Simulation summary

| Formula | Space group | Case | Theory | Remark | Result |
|---|---|---|---|---|---|
| Cr2W3V3 | - | (010) slab, t_film ≈ 8 Å, surface ∥ parent {110}_tet | HSE12s | - | mean density of states in a window of roughly ±0.2 eV centred on EF 0.592 states/eV per atom |
| SnSb11 | P3m1, #156 | bismuth atom occupying a tin lattice site (Bi_Sn), on 1 of 4 sublattice sites | r2SCAN | - | a-axis lattice constant 4.320 Å; c 23.39 Å; average bond length at the dopant site (6 nearest neighbors) 3.224 Å; volume change per atom 0.620 % |
| MoW (111) surface | Fd-3m, #227 | 14.5-Å-thick slab | r2SCAN+SOC | - | specific surface energy 3.7 J m⁻² |
| AlZn (100) surface | P4/nmm, #129 | 4.2-Å-thick slab | optB88-vdW | doubtful: it includes the strain energy of another functional's geometry | specific surface energy 0.9 J m⁻² |
| VO (vanadium monoxide) | P4/nmm, #129 | (100) facet, 4.2-Å-thick slab | HSE06 | - | WF 3.4 eV |
| ZrHfS2Te2 | P2/m, #10 | two-dimensional (2D) nanosheet, 1L | r2SCAN+D3(BJ)-ATM | - | energy of cleavage 0.3 J m⁻² |
| RuP3 (001) surface | P-1, #2 | 10.9-Å-thick slab | r2SCAN | - | avg. NN distance rNN 2.216 Å; distance between the top and bottom atomic planes of the slab 10.36 Å; minimum interatomic distance 2.149 Å |
| Ir9Ta2Zr | P4/mmm, #123 | neutral iridium vacancy (V_Ir) (site 4 of 4), periodic cell with 24 atoms | WC | - | mean density of states in a window of roughly ±0.4 eV centred on EF 0.617 states/eV per atom |
| Mo2SSeTe2 | Cm, #8 | two-dimensional (2D) nanosheet, 4L | LDA | doubtful | ionization potential 5.3 eV |
| Al4GaCo5 (110) surface | P4/mmm, #123 | 6.0-Å-thick slab | PBEsol | - | mean density of states in a window of roughly ±0.2 eV centred on EF 0.905 states/eV per atom |
| Ni2MgO4 | Cmcm, #63 | tin atom occupying a nickel lattice site (Sn_Ni), on 1 of 12 sublattice sites | BLYP | - | mean density of states in a window of roughly ±0.4 eV centred on EF 0.333 states/eV per atom; DOS spin polarization near EF 25.94 %; total magnetic moment per cell 11.92 μ_B; maximum spin magnetic moment on a single atom 1.014 μ_B |
| Sr2Pd2Al | Fdd2 | (100) surface, 5.1 Å film | PBEsol | - | specific surface energy 1.0 J m⁻² |
| GeSi3 (100) surface | P-4m2, #115 | 13.6 Å thick hydrogen-passivated film | HSE06 | - | calculated smallest direct gap 1.423 eV |
| GaZnPdRu | F-43m, #216 | - | PBEsol | - | mean density of states in a window of roughly ±0.2 eV centred on EF 0.346 states/eV per atom; average electron speed at the Fermi level 6.185 10⁵ m/s; Voigt–Reuss–Hill shear modulus 87.32 GPa; E_Hill 228.5 GPa; elastic tensor component C11 285.1 GPa; elastic tensor component C12 155.3 GPa |
| Al3BAs4 | Cm, #8 | - | GW (G₀W₀@r2SCAN) | - | calculated energy band gap 1.6 eV |
| L21 InCu2Zr (110) surface | - | 9.0-Å-thick slab | r2SCAN+SOC | - | specific surface energy 1.6 J m⁻² |
| Cd2Hg3STe4 | Cm | (010) surface, 4.5 Å film | r2SCAN | - | calculated smallest direct gap 1.853 eV |
| GaCoRuMn | F-43m, #216 | neutral ruthenium-on-cobalt antisite defect (Ru_Co), 32-atom host supercell, chemical potentials taken from the elemental phases | r2SCAN | doubtful | E_form -0.5 eV |
| Pd7BiTe2 | I4/mmm | - | PBEsol | - | volume per atom 18 A^3/atom |
| Zn7CdS6Se2 | P1, #1 | neutral sulfur vacancy (V_S) (site 1 of 6), 32-atom host supercell, chemical potentials taken from the elemental phases | SevenNet-0 (machine-learned potential) | - | E_form 3.1 eV |
| Mg4PdZn2 | - | (0001) film, about 7 Å thick (on the ordered crystal's own axes) | BEEF-vdW | - | WF 3.7 eV |
| Pt4Rh4Ru (100) surface | I4/mmm, #139 | 16.3-Å-thick slab | rMS-RPBEl | - | WF 4.6 eV |
| Au2Pd8Te (110) surface | C2/m, #12 | 11.6-Å-thick slab | r2SCAN | - | WF 4.8 eV |
| fergusonite gadolinium niobate | - | hafnium atom occupying a niobium lattice site (Hf_Nb), on 1 of 4 sublattice sites | PBEsol | - | a-axis lattice constant 7.072 Å; b-axis length 10.98 Å; c 5.108 Å; average bond length at the dopant site (4 nearest neighbors) 2.006 Å; volume change per atom 0.377 % |